{"compound": "cyclo-CCHCH(O)CHCHCH adsorption structure on W(110)", "method": "r²SCAN+rVV10//rev-vdW-DF2", "remark": "the same calculation in rev-vdW-DF2 missed its lab check", "formation energy E_f with respect to gaseous H2O, CH4 and H2 [eV]": 4.53}
{"compound": "the gas-phase reaction GaCl2(NSi2H6) → GaCl2 + NSi2H6", "system": "NSi2H6: disilylamido", "method": "PBE0-D3(BJ)", "Ga-N internuclear distance to the outgoing ligand in the undissociated reactant [angstrom]": 1.809, "total WMBO to the leaving ligand": 0.92, "relaxed stretching force constant of the bond being broken [N/m]": 360, "net charge on the dissociating ligand in the undissociated reactant from Bader analysis [e]": -0.51, "unrelaxed electronic dissociation energy [kJ/mol]": 388}
{"compound": "low quartz (SiO2)", "system": "Pb_Si, charge +1, spin 1/2, about C1 symmetry", "method": "HSE06", "remark": "HSE06, which gave the structure, may spread the hole too far", "integrated spin density summed over all O sites [electrons]": 1.02, "integrated spin density summed over all Pb sites [electrons]": -0.01, "integrated spin density summed over all Si sites [electrons]": -0.02}
{"compound": "(0001) face of beta-Si3N4 carrying 6.0 NH2 and 6.0 NH groups per square nanometer", "system": "etch step (*N)2(*NH)SnF + H2O(g) → (*N)2SnF(OH)···*NH2 (H2O adding across the Sn-N back bond (to *NH); Sn in place of the reacting Si atom), 1.50 nm² cell", "method": "r²SCAN+rVV10", "remark": "this method missed its lab check on barriers", "forward barrier from the adsorbed state [eV]": 0.57, "energy of the transition state with respect to the infinitely separated reactants [eV]": 0.00, "energy barrier for the reverse reaction [eV]": 0.94, "overall activation energy (maximum energy increase from any state to any subsequent state) [eV]": 0.57}